First-principles data

r2SCAN+rVV10 gives a Cl atom (bonded to Ti of the surface) of the adsorbed product of the step WCl5 → WCl4* + Cl* on bare TiN(100) (coverage 0.86 per nm²) (remark: may be in another magnetic state; the product may have lower forms) a bond length Cl-Ti (to the surface) of 2.32 Å and a height above the adsorbate-free surface's top heavy atom of 2.4 Å. r2SCAN+rVV10 gives a Cl atom (in Cl3Ti; bonded to Ti, and to Pd of the surface; one of 3 alike) of the adsorbed product of the step TiCl4 → TiCl3* + Cl* on bare Pd(111) (coverage 0.95 per nm²) (remark: the product may have lower forms) a bond length Cl-Ti of 2.29 Å, a bond length Cl-Pd (to the surface) of 2.65 Å and a height above the adsorbate-free surface's top heavy atom of 2.6 Å. r2SCAN+rVV10 predicts that a Cl atom (in Cl2Ti; bonded to Ti, and to W of the surface; one of 2 alike) of the adsorbed product of the step TiCl3* → TiCl2* + Cl* (earlier: TiCl4 dissociates at its bond to Cl) on bare W(110) surface (adsorbed at an areal density of 0.88/nm²) (remark: the product may have lower forms) has a bond length Cl-Ti of 2.34 Å, a bond length Cl-W (to the surface) of 2.57 Å and a height above the adsorbate-free surface's top heavy atom of 2.7 Å.